According to PBE+D3(BJ), a 2D form of In$_2$SeS (space group R3m, #160) (number of layers: 3) (remark: doubtful) has an ionization potential of 6.0 eV. According to DFT (LDA), a 2D form of HgGeBr$_6$ has an ionization potential of 7.0 eV. According to DFT (PBEsol), the (010) surface of InGa3P4 (space group Cm) (9.8 Å film) has an ionization potential of 5.3 eV. According to DFT (PBEsol), the (010) surface of SnGeSb$_2$Se$_2$Te$_3$ (space group Cm, #8) (thickness t = 11.8 Å) has an ionization potential of 4.6 eV. At the revPBE level, the (110) surface of zinc blende SiGe (5.9-Å-thick slab passivated with hydrogen) shows an ionization potential of 4.7 eV. According to r²SCAN+D3(BJ)-ATM, the (100) surface of SrCu2S2 (space group I4/mmm) (11.2 Å film) has an ionization potential of 3.8 eV. According to HSE06+D3(BJ), the (11$\bar{2}$0) surface of RbKH$_2$ (space group R$\bar{3}$m, #166) (thickness t = 8.3 Å) has an ionization potential of 4.0 eV. According to DFT (PBE), the (11$\bar{2}$0) surface of Na$_2$PdC$_2$ (space group P$\bar{3}$m1, #164) (thickness t = 8.9 Å) has an ionization potential of 3.7 eV. At the DFT (PBE) level, the (010) surface of Ga2Al2P3As (space group Cm) (5.9 Å film) shows an ionization potential of 5.5 eV. According to DFT (LDA), the (010) surface of monoclinic Ga$_2$Se$_3$ (thickness t = 6.0 Å) has an ionization potential of 5.7 eV. At the DFT (PBE) level, the (10-10) surface of ScGaN2 (space group R-3m) (5.4 Å film) shows an ionization potential of 3.5 eV. At the PBE+D2 level, a 2D form of MoSeTe (space group P$\bar{3}$m1, #164) (number of layers: 3) (remark: doubtful) shows an ionization potential of 4.9 eV.